DFT results

Formula	System	Method	Remark	Shortest As(adsorbate)-Ru(surface) bond length [angstrom]	Maximum change in As–H bond length upon adsorption [angstrom]
AsH3 adsorbed on Ru(0001), with a quarter layer of O in hcp hollows (2×2)	coverage 0.99 per nm², intact	r2SCAN+rVV10	at best metastable, as a reacted form is lower in r2SCAN+rVV10	2.44	-0.011
AsH3 adsorbed on the clean RuAl(110) surface	coverage 1.00 per nm², intact	r2SCAN+rVV10	at best metastable, as a reacted form is lower in r2SCAN+rVV10	2.42	-0.005